First-principles data

Au3Cu5 in Cmmm by HSE06 hybrid DFT (remark: without LO-TO splitting) -> highest-frequency Γ mode without LO–TO splitting 195 cm-1
CoSn2 in Fm-3m, -0.5% biaxial strain in the (001) plane by DFT (PBEsol) -> electronic density of states near the Fermi level (within about 0.2 eV) 0.567 states/eV per atom, mean magnitude of the group velocity on the Fermi surface 5.719 10⁵ m/s, strain energy E_s 0.608 meV atom⁻¹, average in-plane stress (tensile positive) -0.993 GPa
trigold nitride in No. 221 by HSE06 hybrid DFT -> electron effective mass 0.34 m₀
NiZrSi2 in No. 129 by PET-OMAD-S (machine-learned potential) -> bulk modulus B 137 GPa
AgSbO2 in No. 62 by HSE06 hybrid DFT -> calculated smallest direct gap 2.213 eV
SrBaFr2F6 in No. 225 by DFT (PBEsol) -> ΔH_f -3.3 eV atom⁻¹
L12 Ni3Cr, -1% [001] uniaxial strain by DFT (PBEsol) -> lowest Γ-point phonon frequency excluding acoustic modes (imaginary reported as negative) 215.8 cm-1
Sc3P2Se in No. 71 by DFT (PBEsol) -> ΔH_f -1.7 eV atom⁻¹
Si2Ge3 in No. 166 by PET-MAD-S 1.6 (machine-learned potential) -> ΔH_f 0.0 eV atom⁻¹
HfAu2Cs2Se3S in No. 1, cell parameters taken from Cs2Ag2HfSe3S by DFT (PBEsol) -> lowest Γ-point phonon frequency excluding acoustic modes (imaginary reported as negative) 25.61 cm-1
Ga2Al2SrBaO8 in No. 147 by GW (G0W0@r2SCAN) -> calculated energy band gap 6.1 eV
BiGaSb2S6 in R3m by SevenNet-l3i5+D3(BJ) (machine-learned potential) -> volume 22 Å3/atom
HfZr4TiN6 in P4mm by OFR2 -> calculated energy band gap 0.0 eV
Tl2NaKI4 in No. 10, +3% [100] uniaxial strain by G0W0+BSE -> n(589 nm) with excitonic effects 2.195
CrRbS2 in No. 160, +1% isotropic strain within the (10-10) plane by DFT (PBEsol) -> lowest Γ-point phonon frequency excluding acoustic modes (imaginary reported as negative) 82.38 cm-1
Cs4Ca2Te3S in Cm by HSE06 hybrid DFT -> volumetric mass density 3.575 g/cm^3, avg. NN distance r_NN 3.195 Å, lattice parameter a 16.76 Å, cell length b 7.626 Å, lattice constant c 8.355 Å, lattice angle β of the conventional cell 116.8 degrees